Calculated properties

InPd6Te (No. 123), ε = +2% along [110], all other strain components zero / optB86b-vdW / density of states within about 0.2 eV of the Fermi energy 0.537 states/eV per atom
VPt (No. 221) / GGA-PBEsol / density of states within about 0.2 eV of the Fermi energy 1.779 states/eV per atom / mean Fermi speed 3.054 10⁵ m/s / spin polarization P close to the Fermi level 42.00 % / highest spin moment of any atom 1.514 Bohr magnetons
rock-salt yttrium monosulfide (No. 225) / AM05 / density of states within about 0.2 eV of the Fermi energy 0.455 states/eV per atom / mean Fermi speed 8.716 10⁵ m/s
Mg2HfBiO6 (No. 146), ε_biax = -2.4% in the (0001) plane / TASK / density of states within about 0.2 eV of the Fermi energy 0.479 states/eV per atom
cobalt(II) telluride (CoTe) (No. 87) / HSE / density of states within about 0.2 eV of the Fermi energy 0.634 states/eV per atom
GaB4N2P3 (R3m) / SOGGA / density of states within about 0.2 eV of the Fermi energy 0.134 states/eV per atom
W2MoCo2Si4 (No. 156) / SCAN / density of states within about 0.2 eV of the Fermi energy 0.295 states/eV per atom
dititanium oxide (Ti2O) (No. 136), same cell size and shape as Zr2O / HSE / density of states within about 0.2 eV of the Fermi energy 0.599 states/eV per atom